Calculated properties

formula  symmetry  case  functional  remark  result
zincblende AsGa  -  V_Ga–N_As center, charge -2, spin 1/2, about C1 symmetry, nucleus: As with 4 Ga at 2.45 to 2.50 Å, 7.71 Å from the atom with the most spin  DD-PBE0 on HSE06 geometries  the isotropic part lacks core polarization  ⁷⁵As isotropic hyperfine coupling constant a_iso 15.3 MHz; ⁷⁵As dipolar hyperfine coupling A_dip (A∥ = A_iso + 2A_dip) 14.1 MHz
acid hydrolysis of the Si–N bond in the SiCN cluster model Si(NH2)3-NHSi(CH3)3 by aqueous H3O⁺  -  3 further explicit waters, etchant at 1 mol/L, an alternative to the lowest path found, associative path  LC-ωPBE-D3(BJ)/SMD//B3LYP-D4  this method missed its lab check; the vibrations don't confirm a saddle; ωB97M-V's Si-N barriers are far below those from measured etch rates  Gibbs free energy barrier at 25 °C (largest rise from the reactants or any preceding minimum) 31.8 kJ/mol
polar orthorhombic (Pca21) HfO2 with Sr on 6.25% of the cation sites and compensating vacancies on 3.12% of the O sites  -  stress-free, one quasi-random Hf30Sr2O62 cell, uniform polarization reversal through the tetragonal structure  DFT (PBEsol)  the same calculation in r2SCAN+rVV10 missed its lab check; the tetragonal structure is distorted; real films switch at far lower fields  intrinsic switching field from the maximum slope of the energy path, forward 10.5 MV/cm; Ec,int from the path's maximum slope, backward direction 9.2 MV/cm
amorphous Si3N4, surface groups: 4.3 NH2/nm² + 4.3 NH/nm²  -  reaction N-H* + HfCl4 → N-HfCl3* + HCl at a full inhibitor layer of butylamine (bound by BuNH2 → C4H11N*; 1.7 per nm²), less one molecule per cell,, 1.16 nm² cell  optB88-vdW//r2SCAN+rVV10  not checked against measurements; from a constrained structure, not a true saddle; its edge-sharing tetrahedra may be unusually reactive; one patch of a glass that a learned potential made; the products lie above the transition state; the slab has a lower form  saddle-point energy relative to the isolated reactants -1.64 eV; ΔETS, inhibited minus uninhibited surface, each at its best site -0.41 eV
amorphous In-Zn oxide (In:Zn = 1:5)  -  Zn atom (neighbours O at 1.87, 1.94, 1.94 and 2.08 Å; nearest metal Zn at 2.68 Å), defect-free, quenched sample 1  LAK ΔSCF on r2SCAN geometries  not checked against measurements; a learned potential made the glass  core-electron binding energy shift ΔCEBE of Zn 2p from the Zn mean in the defect-free film -0.22 eV
gaseous RhFCl2  -  name: dichlorofluororhodium  binary-encounter-Bethe (BEB) theory on Hartree-Fock orbitals with an ωB97M-V threshold  not checked against measurements; Hartree-Fock's electronic state may differ from DFT's  total cross section for ionization by electron impact at 12 eV 0.130 Å²; total cross section for ionization by electron impact at 15 eV 0.948 Å²; total cross section for ionization by electron impact at 20 eV 3.14 Å²; total cross section for ionization by electron impact at 30 eV 6.60 Å²; total cross section for ionization by electron impact at 50 eV 9.76 Å²; total cross section for ionization by electron impact at 70 eV 10.7 Å²
a-InGaZnO (In:Ga:Zn = 1:1:4)  -  Ga atom (bonded to 4 O; 2.97 Å from the defect) at an O vacancy (charge +2; the missing O was bonded to 2 Ga and 1 Zn; nearest metals Zn at 2.6 Å, Ga at 3.0 Å, Zn at 3.1 Å, Ga at 3.1 Å and In at 3.1 Å)  r2SCAN meta-GGA  such values missed their lab check; a learned potential made the glass; includes a lasting rearrangement of the glass  ⁷¹Ga quadrupolar coupling constant C_Q 19.1 MHz; EFG tensor asymmetry 0.27
Ru(0001) surface covered by disordered RuO2 with 3.8 OH/nm² (Ru native-oxide model)  -  reaction H2 → H* + H*, 1.57 nm² cell, gas at 10 Pa  transition-state theory on rev-vdW-DF2//r2SCAN+rVV10  r2SCAN+rVV10 missed its lab check on barriers; its electronic state is in doubt; one patch of a glass that a learned potential made; the product can fall back, so it assumes a further step that takes 1 s; with estimated vibrations  log10(net TOF / s⁻¹) at 150 °C, without competing reactions -5.8; log10(net TOF / s⁻¹) at 250 °C, without competing reactions -7.0; log10(net TOF / s⁻¹) at 350 °C, without competing reactions -7.8; log10(net TOF / s⁻¹) at 450 °C, without competing reactions -8.4
Ir3Y5  P6_3/mcm  r2SCAN structure  HSE06 hybrid DFT  the structure isn't fully relaxed  ρ₀λ product along a (constant mean free path approximation) 34.5 ×10⁻¹⁶ Ω m²; resistivity–mean free path product for transport along c, constant-λ approximation 27.0 ×10⁻¹⁶ Ω m²; ρ0λ from the directionally averaged conductivity in the constant-mean-free-path approximation 31.6 ×10⁻¹⁶ Ω m²
Mo(110) (clean surface)  -  reaction MoO2Cl2 → MoOCl2* + O* at a full inhibitor layer of 1-hexyne (bound by BuCCH → C6H9* + ½ H2; 5.9 per nm²), less one molecule per cell,, 1.54 nm² cell  rev-vdW-DF2//r2SCAN+rVV10  not checked against measurements; from a constrained structure, not a true saddle; other bonds change too; the top may be a constrained point on the way into the layer  saddle-point energy relative to the isolated reactants -0.20 eV; ΔETS, inhibited minus uninhibited surface, each at its best site 4.44 eV
ScF3(100) at its fivefold site  -  reaction Sc(HCOO)* + F* + HCOOH(g) → Sc(HCOO)2* + HF(g) at a top Sc atom (originally bonded to 5 F), 1.62 nm² cell  HSE06-D3(BJ)//r2SCAN+rVV10  not checked against measurements; a state may be metastable  ΔE of ligand uptake -0.07 eV
free pair of neutral chlorine and scandium atoms  -  lowest electronic state found  scalar-relativistic r2SCAN  -  energy of the highest occupied orbital at an internuclear distance of 0.45 Å -2.83 eV; energy of the highest occupied orbital at an internuclear distance of 0.5 Å -3.13 eV; energy of the highest occupied orbital at an internuclear distance of 0.6 Å -5.57 eV; energy of the highest occupied orbital at an internuclear distance of 0.7 Å -4.82 eV; energy of the highest occupied orbital at an internuclear distance of 0.8 Å -4.57 eV; energy of the highest occupied orbital at an internuclear distance of 0.9 Å -3.59 eV
an extra W atom in amorphous Zr41Si11N48  -  relaxed from the largest voids, mean over sites  PBEsol on r2SCAN geometries  the same calculation in r2SCAN missed its lab check; a learned potential made the glass; single hops understate the barrier to diffusion  Em of the easiest single hop 1.48 eV; E_sol at the saddle point of the easiest hop, referenced to bulk W 2.59 eV
CH3CH(CH2)NCH adsorbed on CoAl(110) exposing both Al and Co atoms  -  -  r2SCAN+rVV10//rev-vdW-DF2  the same calculation in rev-vdW-DF2 missed its lab check; the slab's lower magnetic state isn't used  energy of formation from CH4(g), NH3(g) and H2(g) 3.07 eV
gaseous MgH2  -  name: magnesium dihydride  PBE0-D3(BJ)//ωB97X-D3(BJ)  not checked against measurements  IP_vert 9.57 eV; adiabatic ionization potential (cation consists of loosely bound fragments) 7.32 eV
antiparallel bilayer of PtSe2 on GaSe with its upper layer shifted 1/6 of the cell's long diagonal from AbbA AcB stacking  -  sites lettered from the bottom, anions in capitals, strained to a common lattice, AbbA BaC is at 1/3  r2SCAN+rVV10  not checked against measurements  ΔE vs. AbbA BaC stacking 47.22 meV per unit cell; d_int (distance between the layers' facing atomic planes) 3.591 angstrom; electrostatic potential step Δφ across the slab (vacuum above minus below) -99.5 mV
model SiOCH: methylated a-SiO2, 2.8 Si-CH3 nm⁻², 1.4 OH nm⁻²  -  reaction OH* + OctPO3H2 → C8H18O3P* + H2O (OctPO3H2 = octylphosphonic acid), 2.90 nm² cell  ωB97M-V//r2SCAN+rVV10  r2SCAN+rVV10 missed its lab check on barriers; one patch of a glass that a learned potential made; the slab may have a lower form  ΔE‡ (from the adsorbed state) 0.75 eV; saddle-point energy relative to the isolated reactants -0.77 eV
non-crystalline HfO2 with 6.7 surface OH groups per square nanometer  -  reaction [C2H3O2]* + HfCp2Cl2 → Cl* + [C2H3O2]Hf(C5H5)2Cl* (HfCp2Cl2 = dichlorobis(cyclopentadienyl)hafnium) at a full inhibitor layer of acetic acid (bound by AcOH + OH* → C2H3O2* + H2O; 6.7 per nm²), less one molecule per cell,, 1.19 nm² cell  r2SCAN+rVV10  not checked against measurements; one patch of a glass that a learned potential made  ΔE, separated reactants → adsorbed products 0.28 eV
CHCC adsorbed on Si-terminated NbSi2(10-12)  -  -  rev-vdW-DF2  the surface itself rearranges  closest C(ads)–Si(surf) contact 1.82 angstrom; closest C(ads)–Nb(surf) contact 2.26 angstrom; longest carbon-carbon bond length in the adsorbate 1.39 angstrom; r(C–H) within the adsorbate 1.10 angstrom
otherwise Cl-covered Si(001)-2×1  -  reaction In(CH3)3(g) → In(CH3)2* + CH3* (dissociative adsorption) at the two atoms of one dimer (bare Si and bare Si), 2.36 nm² cell  r2SCAN+rVV10  -  zero-point correction to the reaction energy (from the separated reactants to the product) 0.11 eV
the Σ75 (7-51)[11-2] symmetric tilt grain boundary in fluorite NiSi2  -  -  LAK + Landauer transport  the same calculation in r2SCAN missed its lab check on pure metals' clean boundaries; a lower structure may exist; may depend on the cell's size  area-normalized resistance 3.69 fΩ m²; mean electron reflectivity 65.9 %; Landauer–Büttiker conductance per unit area 0.1787 ×10¹⁵ S/m²
diffusion of the Al vacancy along the coincidence interface of Al3Sc(111) with two sheets of graphene  -  matched at 3:16 surface cells, rotated by 30°, graphene strained by 1.8% and 1.8%  RPBE+D4  the same calculation in r2SCAN missed its lab check; an idealized interface  segregation energy relative to the same defect in bulk Al3Sc (negative = favourable) -0.48 eV
Ta in place of Ti at the 180° domain wall on (100) in tetragonal BaTiO3  -  with a and b clamped to SrTiO3, charge +1, defect at (0.5, 0.5, 0.5) of the non-polar parent's cell, one defect per 65 Å² of wall  r2SCAN on r2SCAN+rVV10 geometries  not checked against measurements; uncorrected for its images' field, which can attract the wall  defect–domain-wall binding energy (positive = attractive) 0.006 eV; defect energy offset between the two domains, magnitude 0.000 eV
amorphous Ga2O3  -  O atom (bonded to 3 Ga; 3.18 Å from the defect) at an O vacancy (charge 0; the missing O was bonded to 3 Ga; nearest metals Ga at 1.5 Å, Ga at 1.7 Å, Ga at 2.0 Å, Ga at 2.8 Å and Ga at 3.1 Å)  r2SCAN meta-GGA  such values missed their lab check; a learned potential made the glass  ¹⁷O quadrupolar coupling constant C_Q 4.83 MHz; EFG tensor asymmetry 0.37
H/Ru(0001) (1 ML, fcc hollow)  -  N atom (in C6H19N2Si, which has no bond to the surface; bonded to H, 2 C and Si) of reacted SiMe2(NMe2)2 (turned into C6H19N2Si (with H from the slab, with no bond to the surface)), coverage 0.99 per nm²  r2SCAN on r2SCAN+rVV10 geometries  other products may be lower  ground-state Bader charge of N -1.40 e
(Zn, Zr)-codoped w-GaN with Zn on 12.5% and Zr on 12.5% of cation sites  -  stress-free, one quasi-random Ga36Zn6Zr6N48 cell  DFT-LDA  the same calculation in r2SCAN+rVV10 missed its lab check  high-frequency dielectric constant perpendicular to the c axis 6.35; high-frequency dielectric constant parallel to the c axis 6.62
Ta(NH2)F2* → TaF2* + NH2* on the N-terminated ε-TaN(10-11) surface  -  -  optB88-vdW//rev-vdW-DF2  the same calculation in rev-vdW-DF2 missed its lab check  reaction barrier measured from the adsorbed reactant 0.56 eV
Pca2₁ ZrO2 with 6.25% Ge on the cation sites  -  stress-free, one quasi-random Zr30Ge2O64 cell, uniform polarization reversal with oxygen crossing the cation planes, through Pbcm  r2SCAN+rVV10  -  average relative displacement of anions and cations on polarization reversal 0.799 angstrom; effective anion charge averaged over the switching path -2.03 e
the gas-phase dissociative ionization e⁻ + Mo(MeCp)(CO)(NO) → Mo(CO)(NO) + MeCp⁺ + 2 e⁻  -  -  B2GP-PLYP-D3(BJ)//ωB97X-D3(BJ)  not checked against measurements; the double hybrid and the other functionals disagree; a ground state's spin is unsure; spin-contaminated  reaction threshold energy from thermochemistry at 0 K 13.53 eV
melt-quenched amorphous InGaZnO4 (quench rate 270 K/ps)  -  O atom (of a hydroxyl; neighbours In at 2.18 Å (which has 6 O), In at 2.23 Å (6 O); H at 0.992 Å; 0.99 Å from the defect) at interstitial H (charge -1; as a hydroxyl; nearest metals Zn at 2.6 Å, In at 2.6 Å, In at 2.7 Å, Ga at 3.0 Å and In at 3.4 Å)  HSE06 on r2SCAN geometries  such values missed their lab check; a learned potential made the glass; metals trap two of the electrons, and in HSE06 such forms are almost never as stable as charge +1  ¹⁷O quadrupolar coupling constant C_Q 6.89 MHz; EFG tensor asymmetry 0.35
amorphous Ga-Zn mixed oxide with a molar Ga-to-Zn ratio of 5:1  -  Ga atom (neighbours O at 1.88, 1.88, 2.03 and 2.06 Å; nearest metal Ga at 2.85 Å; 2.18 Å from the defect) with the most spin in its sphere at an O vacancy holding two H (charge +1; as one H on metal and a hydroxyl; the missing O was bonded to 3 Ga; nearest metals Ga at 1.8 Å, Ga at 1.9 Å, Ga at 2.3 Å, Zn at 2.8 Å and Ga at 3.0 Å)  r2SCAN meta-GGA  a learned potential made the glass; this form is never the stable one in HSE06  s-projected atomic spin population (PAW sphere) 0.146 electrons; l = 1 projected spin population in the atom's PAW augmentation sphere 0.107 electrons; d spin density integrated over the atom's PAW sphere 0.006 electrons
orthorhombic Hf0.5Zr0.5O2 (Pbcn, nonpolar) doped with 3.12 cation% Ta and 1.56 anion% N  -  stress-free, one quasi-random Zr16Hf15TaO63N cell  r2SCAN+rVV10  -  mean net Bader charge of Ta 2.92 e; mean net Bader charge of Hf 2.74 e; mean net Bader charge of Zr 2.70 e; mean net Bader charge of O -1.36 e; mean net Bader charge of N -1.62 e